When Pb2SeBr2 (R-3m, no. 166) is calculated with rev-vdW-DF2, the ΔE_f is -0.90 eV per atom. When Ti6CoS2 (P-62m, no. 189) is calculated with rMS-RPBEl (remark: doubtful: it includes the strain energy of another functional's geometry), the ΔE_f is -0.76 eV per atom. When BaScP2O8 (P-3m1, no. 164) is calculated with GGA-PBEsol, the ΔE_f is -2.73 eV per atom. When NbZrPt2S8 (C2/m, no. 12) is calculated with HSE (remark: doubtful: it includes the strain energy of another functional's geometry), the ΔE_f is -0.91 eV per atom. When Pb6Ge3Si5 (R3m) is calculated with PET-OMAD-S (machine-learned potential), the ΔE_f is 0.33 eV per atom. We ran SCAN on CrVO4-type AlPO4 (remark: doubtful: it includes the strain energy of another functional's geometry) and found that its ΔE_f is -2.91 eV per atom. Measurements on AlPO4 (berlinite, P3121) find a formation enthalpy of -1692 kJ/mol (298 K). We ran r²SCAN on NiRhF6 (P-31c) and found that its ΔE_f is -1.93 eV per atom. We ran PET-MAD-S 1.6 (machine-learned potential) on Sb3AsS3 (P2_1/m, no. 11) and found that its ΔE_f is -0.18 eV per atom. We ran GGA-PBEsol on cubic PbTiO3 (Pm-3m) and found that its ΔE_f is -2.40 eV per atom. In experiments on PbTiO3 (macedonite, P4mm), the formation enthalpy is -1198.7 kJ/mol (298.15 K). We ran PET-OMat-S (machine-learned potential) on La4Os4AlGa (C2, no. 5) and found that its ΔE_f is -0.28 eV per atom. We ran PET-OMat-S (machine-learned potential) on CuAl3In2Se8 (P-4) and found that its ΔE_f is -0.67 eV per atom. We ran DFT-LDA on C18H12F4 (P-1, no. 2) (remark: doubtful: it includes the strain energy of another functional's geometry) and found that its ΔE_f is -0.24 eV per atom.